Calculated properties

Cu5Al4 (space group I4/mmm) was studied in r2SCAN, where its closest Cu–Al contact distance equals 2.51 Å.
Li2Hg2In (space group P4/mbm) was studied in r2SCAN, where its closest Li–Hg contact distance equals 2.77 Å and its closest Hg–In contact distance equals 3.03 Å.
Within r²SCAN+rVV10, K4Pu3HfTe8 (space group R-3m) is found to have a closest Hf–Te contact distance of 2.94 Å, a closest Pu–Te contact distance of 3.15 Å and a closest K–Te contact distance of 3.44 Å.
Within r2SCAN, MgScNpO6 (space group P-31c) is found to have a closest Np–O contact distance of 2.01 Å, a closest Mg–O contact distance of 2.08 Å and a closest Sc–O contact distance of 2.15 Å.